{"formula": "bare W(110)", "case": "C atom (in C6H18HfN3; bonded to 3 H and N; one of 6 alike) of the adsorbed product of the step Hf(NMe2)4 → Hf(NMe2)3* + NMe2*, coverage 0.88 per nm²", "xc": "RPBE ΔSCF on r²SCAN+rVV10 geometries", "remark": "its lab check passed, but had no case like this; the product may have lower forms", "C 1s core-level binding energy relative to EF (calibrated against one experimental peak) [eV]": 285.46}
{"formula": "a-In-Zn-O (cation ratio In:Zn = 1:2)", "case": "In atom (bonded to 5 O and 1 H; to 6 O without the defect; 2.16 Å from the defect) at an O vacancy holding one H (charge +1; as H on metal; the missing O was bonded to 2 In and 2 Zn; nearest metals Zn at 1.9 Å, In at 2.1 Å, In at 2.3 Å, Zn at 2.9 Å and Zn at 3.5 Å)", "xc": "LAK on r²SCAN geometries", "remark": "such values missed their lab check, which had only other elements; a learned potential made the glass", "¹¹⁵In quadrupolar coupling constant C_Q [MHz]": 101}
{"formula": "gaseous SF4Br", "case": "name: bromotetrafluorosulfur", "xc": "ωB97M-V//ωB97X-D3(BJ)", "remark": "a species has a lower, rearranged form", "F 2p weight in the hole orbital created by vertical ionization [%]": 50, "S 3p weight in the hole orbital created by vertical ionization [%]": 24, "S 3s weight in the hole orbital created by vertical ionization [%]": 21, "share of the vertical-ionization hole orbital not accounted for by the isolated atoms' occupied shells [%]": 4, "r_rms of the orbital vacated on vertical ionisation [Å]": 1.5}
{"formula": "diamond cubic silicon", "sg": "Fd-3m, no. 227", "case": "nearest-neighbor F_i–Ge_Si pair, charge -1, C3v symmetry, atom: the defect's F, with 1 Si as neighbours", "xc": "PBEsol at r²SCAN's lattice", "remark": "may depend on the cell's size and k-points", "ωE (stiffest axis, all other atoms clamped) [1/cm]": 254}
{"formula": "perovskite SrTiO3 with 4 Ca for Sr in 8 formula units", "case": "one quasi-random cell, (001) film clamped to the lattice of SrVO3, space group Pm", "xc": "GGA-PBEsol", "remark": "not checked against measurements; the perovskite cell's tilts and polarity may come from its cation order; for one orientation of the dopants", "deformation energy vs. the unstressed lattice [meV per formula unit]": 22.7}
{"formula": "short-circuited ZrB2/wz-Al0.67Sc0.33N/ZrB2 heterostructure (B-terminated electrodes, all layers (0001)-oriented)", "case": "8 cation planes thick, ordered alloy with zigzag chains of the rarer cation, AlB2-type ZrB2 strained to fit the film, abrupt single-domain model", "xc": "TASK on r²SCAN+rVV10 geometries", "remark": "the same calculation in r2SCAN+rVV10 missed its lab check; includes any change in the interface's bonding", "switching-induced shift of the electron injection barrier (P away from minus toward the electrode) [eV]": -1.20}
{"formula": "orthorhombic titanium disilicide (TiSi2)", "sg": "Fddd, no. 70", "case": "Fe_Ti center, with a the shortest axis and c the longest", "xc": "RPBE", "remark": "it's magnetic in only some functionals", "Fe defect site moment along the supercell's total magnetic moment [μB]": 0.00}
{"formula": "Al(CH3)2BrCl* + TaBr4* → Ta(CH3)Br4* + Al(CH3)BrCl* on Al3Ta(110) (Al termination)", "xc": "r²SCAN+rVV10//rev-vdW-DF2", "remark": "the same calculation in rev-vdW-DF2 missed its lab check; only an estimate, as no saddle converged", "activation energy relative to the separately adsorbed reactants [eV]": 1.92}
{"formula": "LuNiB4", "sg": "Pbam", "case": "r2SCAN structure, axes c < a < b", "xc": "r²SCAN + spin-orbit coupling", "G/A (ballistic) across (111) [×10¹⁵ S/m²]": 0.535}
{"formula": "amorphous oxide with a metal composition of In:Ga:Zn = 2:1:3", "case": "O atom (bonded to 3 In and 2 Zn at 2.09 to 2.44 Å), defect-free, quenched sample 1", "xc": "LAK on r²SCAN geometries", "remark": "such values missed their lab check; a learned potential made the glass; the sign means little, as η is near 1", "¹⁷O QCC (C_Q) [MHz]": 0.78}
{"formula": "a-In-Ga-O (cation ratio In:Ga = 3:1)", "case": "O atom (bonded to 2 In and 1 Ga at 1.94 to 2.12 Å), defect-free, quenched sample 4", "xc": "r²SCAN", "remark": "such values missed their lab check; a learned potential made the glass", "¹⁷O QCC (C_Q) [MHz]": 4.82, "ηQ": 0.68}
{"formula": "clean Si-Co-Si trilayer-terminated CoSi2(111)", "case": "N atom (bonded to 2 C and Hf) of intact adsorbed Hf(NEtMe)4, coverage 0.91 per nm²", "xc": "RPBE ΔSCF on r²SCAN+rVV10 geometries", "remark": "not checked against measurements; the hole is probably overscreened in this small cell", "core-level N 1s binding-energy shift (relative to N bonded to 2 C and Hf in gaseous Hf(NEtMe)4, after adding the adsorbate-free surface's work function) [eV]": 0.47}